r2SCAN+rVV10 predicts that a (001) slab of Sn$_{2}$CaF$_{6}$ (P$\bar{1}$) has an E$_{vac}$ − E$_{VBM}$ of 5.86 eV.

r²SCAN predicts that a (110) slab of γ-tantalum oxynitride has an E$_{vac}$ − E$_{VBM}$ of 6.64 eV.

r²SCAN predicts that a (101) slab of CuAg$_{2}$SbS$_{4}$ (I$\bar{4}$2m) has an E$_{vac}$ − E$_{VBM}$ of 5.50 eV.

r²SCAN predicts that a (100) slab of Sm$_{3}$SiS$_{6}$Cl (P2$_{1}$) (remark: 4f levels left out) has an E$_{vac}$ − E$_{VBM}$ of 5.48 eV.

r²SCAN predicts that a (001) slab of Li$_{2}$CsP (Pmmn) has an E$_{vac}$ − E$_{VBM}$ of 1.33 eV.

r²SCAN predicts that a (112) slab of Al$_{2}$SbAs (P$\bar{4}$m2) has an E$_{vac}$ − E$_{VBM}$ of 5.26 eV.

r2SCAN+U predicts that a (010) slab of V$_{3}$Pb$_{2}$O$_{9}$ (Cc) has an E$_{vac}$ − E$_{VBM}$ of 6.43 eV.

r2SCAN+rVV10 predicts that a (01$\bar{1}$) slab of SnAu$_{2}$F$_{8}$ (P$\bar{1}$) has an E$_{vac}$ − E$_{VBM}$ of 9.18 eV.

r2SCAN+rVV10 gives a (100) slab of olivine-type SnMg$_{2}$Se$_{4}$ an E$_{vac}$ − E$_{VBM}$ of 6.48 eV.

r²SCAN predicts that the (11-20) surface of Zn3BeS4 (R3m) has an E$_{vac}$ − E$_{VBM}$ of 6.38 eV.

r²SCAN predicts that a (11$\bar{1}$) slab of alpha-zinc pyrovanadate has an E$_{vac}$ − E$_{VBM}$ of 7.59 eV.

r²SCAN gives a (010) slab of PdCs$_{2}$As$_{2}$ (Cmcm) an E$_{vac}$ − E$_{VBM}$ of 1.83 eV.

r²SCAN gives the (110) surface of ThSiO4 (P21/c) an E$_{vac}$ − E$_{VBM}$ of 7.22 eV.

r²SCAN predicts that a (10$\bar{1}$0) slab of AlInAg$_{2}$O$_{4}$ (P$\bar{3}$m1) has an E$_{vac}$ − E$_{VBM}$ of 5.51 eV.

r2SCAN+rVV10 gives a (101) slab of AlGaSr$_{3}$P$_{4}$ (C2) an E$_{vac}$ − E$_{VBM}$ of 3.90 eV.

r²SCAN predicts that a (001) slab of Ca$_{2}$ZnP$_{2}$O$_{8}$ (P$\bar{1}$) has an E$_{vac}$ − E$_{VBM}$ of 7.26 eV.

r²SCAN predicts that the (100) surface of LiHgAsO4 (Pnma) has an E$_{vac}$ − E$_{VBM}$ of 6.84 eV.

r2SCAN+rVV10 predicts that the (10-10) surface of Mg2CdSe3 (P63mc) has an E$_{vac}$ − E$_{VBM}$ of 6.14 eV.

r2SCAN+rVV10 gives the (010) surface of CsGaS2-mC16 (C2/c) an E$_{vac}$ − E$_{VBM}$ of 4.92 eV.

r²SCAN gives the (110) surface of Mg2HgS3 (Cmc21) an E$_{vac}$ − E$_{VBM}$ of 6.58 eV.

r2SCAN+U predicts that a (01$\bar{1}$) slab of pyroxmangite (manganese metasilicate) has an E$_{vac}$ − E$_{VBM}$ of 5.84 eV.

r²SCAN predicts that a (100) slab of Sc$_{2}$Sr$_{2}$O$_{5}$ (C2/m) has an E$_{vac}$ − E$_{VBM}$ of 4.58 eV.

r²SCAN gives a (0001) slab of Ir$_{2}$Ba$_{3}$O$_{9}$ (R$\bar{3}$m) an E$_{vac}$ − E$_{VBM}$ of 4.24 eV.

r²SCAN gives a (10$\bar{1}$1) slab of thallium(I) orthoborate (P6$_{3}$/m) an E$_{vac}$ − E$_{VBM}$ of 4.25 eV.